First-principles data

| crystal | case | functional | remark | activation energy for reaction out of the adsorbed state from the Arrhenius equation at 250 °C [eV] | log10 of the rate constant from the adsorbed state in s⁻¹ at 250 °C | log10 of the probability of reaction per gas-surface collision at 250 °C |
|---|---|---|---|---|---|---|
| SiOCH, modeled as methylated amorphous SiO₂ with 2.8 Si-CH₃ and 1.4 OH per nm² | reaction O-H* + Cu(hfac)2 → O-Cu(hfac)* + Hhfac (Cu(hfac)2 = bis(hexafluoroacetylacetonato)copper), 2.90 nm² slab cell, gas phase at 10 Pa | transition-state theory on optB88-vdW//r2SCAN+rVV10 | r2SCAN+rVV10 missed its lab check on sticking probabilities; one patch of a glass that a learned potential made; the slab may have a lower form | 1.26 | 0.6 | -4.8 |